r2SCAN run on SrCaN (space group P2/m), 1 + 1 superlattice finished: mean Ca–neighbor distance (3 nearest neighbors) = 2.443 Å, mean Sr–neighbor distance (3 nearest neighbors) = 2.589 Å